We ran DFT-r2SCAN on CaCo2SiP [No. 107] and found that its bulk resistivity × MFP, c direction is 13.79 10⁻¹⁶ Ω m².
We ran DFT-r2SCAN on Ca2AuZn3 [No. 166] and found that its bulk resistivity × MFP, c direction is 12.86 10⁻¹⁶ Ω m².
We ran DFT-r2SCAN on Ca4GeAs [No. 123] and found that its bulk resistivity × MFP, c direction is 26.18 10⁻¹⁶ Ω m².
We ran DFT-r2SCAN on WPd4 [No. 87] (at the lattice parameters of WNi4) and found that its bulk resistivity × MFP, c direction is 8.587 10⁻¹⁶ Ω m².
When TiVZn4 [No. 123] is calculated with DFT-r2SCAN, the bulk resistivity × MFP, c direction is 17.64 10⁻¹⁶ Ω m².
We ran DFT-r2SCAN on LaSn2Ge2 [No. 164] and found that its bulk resistivity × MFP, c direction is 20.48 10⁻¹⁶ Ω m².
We ran DFT (LDA) on ordered Ti0.5Hf0.5C [No. 166] and found that its bulk resistivity × MFP, c direction is 23.12 10⁻¹⁶ Ω m².
When CaCu2As2 [I4/mmm] is calculated with DFT-PBEsol, the bulk resistivity × MFP, c direction is 12.20 10⁻¹⁶ Ω m².
When Pd [No. 166] is calculated with DFT-r2SCAN, the bulk resistivity × MFP, c direction is 8.083 10⁻¹⁶ Ω m².
We ran r2SCAN+SOC on LaYH4 [No. 123] (superlattice with a 1 + 1 repeat) and found that its bulk resistivity × MFP, c direction is 17.91 10⁻¹⁶ Ω m².
We ran DFT-PBEsol on ScRhAu2 [No. 123] and found that its bulk resistivity × MFP, c direction is 55.86 10⁻¹⁶ Ω m².
When LaCa4Mg [No. 123] is calculated with DFT-PBEsol, the bulk resistivity × MFP, c direction is 27.08 10⁻¹⁶ Ω m², the Poisson's ratio (Voigt–Reuss–Hill average) is 0.295, the polycrystalline longitudinal sound velocity is 3.761 km s⁻¹, the transverse acoustic velocity vT in polycrystalline form is 2.029 km s⁻¹ and the Debye temperature derived from elastic moduli is 203.9 K.
We ran DFT-r2SCAN on BaAl3Si [No. 107] (at the lattice parameters of BaGa3Si) (remark: doubtful: two programs disagree under PBEsol) and found that its bulk resistivity × MFP, c direction is 52.13 10⁻¹⁶ Ω m².
We ran DFT-PBEsol on ZnAg5 [No. 123] and found that its bulk resistivity × MFP, c direction is 9.495 10⁻¹⁶ Ω m².
When YTi2InC [No. 123] is calculated with DFT-r2SCAN, the bulk resistivity × MFP, c direction is 16.09 10⁻¹⁶ Ω m².
We ran DFT-r2SCAN on BaSrZn [No. 123] (at the lattice parameters of BaCaZn) and found that its bulk resistivity × MFP, c direction is 25.99 10⁻¹⁶ Ω m².
We ran DFT-PBEsol on BaPdGa [No. 129] and found that its bulk resistivity × MFP, c direction is 25.47 10⁻¹⁶ Ω m².
We ran DFT-PBEsol on LaSc2Si3 [P4/mmm] (on the lattice of LaSc2Al3) and found that its bulk resistivity × MFP, c direction is 18.55 10⁻¹⁶ Ω m².
When Sr2Rh3Sn [R-3m] is calculated with DFT-r2SCAN, the bulk resistivity × MFP, c direction is 12.60 10⁻¹⁶ Ω m².
When LaAuAlSi2 [No. 107] is calculated with DFT-r2SCAN, the bulk resistivity × MFP, c direction is 37.58 10⁻¹⁶ Ω m².
When MgLa4Cu [No. 123] is calculated with DFT-PBEsol, the bulk resistivity × MFP, c direction is 15.21 10⁻¹⁶ Ω m², the Poisson's ratio (Voigt–Reuss–Hill average) is 0.280, the polycrystalline longitudinal sound velocity is 2.840 km s⁻¹, the transverse acoustic velocity vT in polycrystalline form is 1.570 km s⁻¹ and the Debye temperature derived from elastic moduli is 170.9 K.
We ran DFT-r2SCAN on Ru3CuAl2 [P4/mmm] and found that its bulk resistivity × MFP, c direction is 8.820 10⁻¹⁶ Ω m².
When BaNi2As2 [I4/mmm] (on the lattice of BaRu2As2) is calculated with DFT-r2SCAN, the bulk resistivity × MFP, c direction is 33.03 10⁻¹⁶ Ω m².
We ran DFT-r2SCAN on Pd5In [No. 123] and found that its bulk resistivity × MFP, c direction is 10.75 10⁻¹⁶ Ω m².